Calculated properties

Calculations on Ag on W's site in free-standing monolayer 2H-WS2 with HSE06 hybrid DFT (remark: such sites, shapes and spins missed their lab check) yield a total spin magnetization for charge state +1 of 0.0 Bohr magnetons, a separation between the Ag atom and its closest neighbour, S, for q = +1 of 2.47 Å, a Q$_{B}$(Ag) at q = +1 of 0.40 e, a total spin magnetization for charge state 0 of 1 Bohr magnetons, a separation between the Ag atom and its closest neighbour, S, for q = 0 of 2.48 Å and a Q$_{B}$(Ag) at q = 0 of 0.41 e.
With HSE06 hybrid DFT, we obtain for silicon dangling bond with two Si neighbors and one O neighbor, near the interface of an Al$_{2}$O$_{3}$/SiO$_{2}$ bilayer on Si(001) (depth 0.5 Å in the Si, lower (001) face against SiO$_{2}$, interface 4) (remark: one site in one model) a net magnetic moment (spin only) in charge state -1 of 0.00 Bohr magnetons, a d(Si–O), shortest bond of the Si atom, q = -1 of 1.706 Å and a partial charge of the silicon atom from intrinsic atomic orbitals, charge state -1 of 0.22 e.
Calculations on B≡C3 in place of •Si≡C3 near the {0001} 4H-SiC–SiO$_{2}$ interface (d = 0.8 Å into 4H-SiC, interface 1: SiO$_{2}$/Si-face 4H-SiC(0001)) with HSE06 hybrid DFT (remark: one site in one model) yield a net magnetic moment (spin only) in charge state -1 of 1 Bohr magnetons, a d(B–C), shortest bond of the B atom, q = -1 of 1.667 Å, a partial charge of the boron atom from intrinsic atomic orbitals, charge state -1 of -0.05 e and a largest atomic Hirshfeld spin population, on B, charge state -1 of 0.29 Bohr magnetons.
Calculations on W_Ga+H near the a-SiO$_{2}$/a-InGaZnO$_{4}$ interface (model 2) (a-InGaZnO$_{4}$ side of interface 1, d = 2.5 Å) with HSE06 hybrid DFT (remark: one site in one model; the passivant doesn't stay bonded at the defect; its depth differs with its charge) yield a net magnetic moment (spin only) in charge state +4 of 0.00 Bohr magnetons.